Simulation summary

We ran hybrid DFT (HSE06) on an O vacancy that has trapped two H in amorphous In–Ga–Zn oxide of composition In:Ga:Zn = 3:2:1 (site-averaged) (remark: a learned potential made the glass; not checked against measurements; in r2SCAN it would probably ionise first at some sites) and found that its lowest barrier for a single H hop between metal atoms, charge state 0 is 0.73 eV and its min. single-hop barrier (2 metal-bound H → 1 metal-bound H + OH, charge 0) is 1.32 eV.

When Li on Ru's site in RuAl [Pm-3m] is calculated with PBEsol on r2SCAN geometries (remark: not checked against measurements), the solution energy of Li relative to bulk Li and bulk Ru is 0.56 eV.